DFT results

Crystal  Space group  Case  Functional  Remark  Result
IrIn2  I4/mcm, tetragonal  (100) facet, 12.8 Å thick layer  GAM  -  density of states within about 0.2 eV of the Fermi level 0.490 states/eV per atom
Pd3In  Pm-3m  Pb substituting for Pd, 1 in 24  PBEsol  -  substitution energy -0.22 eV
MoRhCo2  P3m1, trigonal  (11-20) facet, 4.0 Å thick layer  r2SCAN+rVV10  -  work function 4.37 eV
MgPd2Sb  Fm-3m  -  r2SCAN  -  energy of formation -0.59 eV/atom
Ta2NbSe3  R32, rhombohedral  -  PBEsol  -  volume 17.2 Å³/atom
Ru2InPb3  Fmmm, orthorhombic  -  PBEsol  -  density of states within about 0.4 eV of the Fermi level 0.833 states/eV per atom; highest zone-centre vibration of the computed cell 191.5 cm⁻¹
NbV3Rh4In2  Amm2  -  PBEsol  doubtful: the average over energy may be far from the value at the Fermi level itself, and can even change the other way  density of states within about 0.4 eV of the Fermi level 0.830 states/eV per atom
Pd3AsSe  C2/m, monoclinic  -  PET-OMAD-S (machine-learned potential)  -  volume 17.5 Å³/atom
BaIrGe  P2_13, cubic  (001) facet, 6.7 Å thick layer  r2SCAN  -  work function 2.72 eV
ScPd2In7  I4/mmm, tetragonal  (100) facet, 9.0 Å thick layer  r2SCAN  -  mean distance to the nearest neighbour 2.800 Å; distance between the film's outermost nuclei 7.513 Å; shortest distance between two atoms 2.602 Å
AgCuS6  C2/m, monoclinic  atomically thin sheet, 2-layer-thick film  HSE06+D3(BJ)  -  density of states within about 0.2 eV of the Fermi level 0.268 states/eV per atom
HgZn3S4  Amm2  -  PBEsol  -  lattice constant a 3.868 Å; lattice constant b 7.770 Å; lattice constant c 11.02 Å; density 5.267 g/cm³; mean distance to the nearest neighbour 2.348 Å; mean distance from Zn to its 4 nearest neighbours 2.341 Å
Zr3PdPtNiAl3  P-6, hexagonal  -  MS0  -  volume 17.0 Å³/atom
Si4Sn3Ge  P-43m  neutral H interstitial, 32-atom cell  r2SCAN  -  largest shift of a host atom 0.480 Å
La3Al3Ga2SnO14  P321, trigonal  -  r2SCANh  -  theoretical band gap 5.30 eV
trirutile-type MgBi2O6  -  Bi-site As (As(Bi)), 25% As substitution  r2SCAN  -  lattice constant a 4.737 Å; lattice constant c 9.510 Å; mean distance from the doped site to its 6 nearest neighbours 1.860 Å; change in volume per atom -6.773 %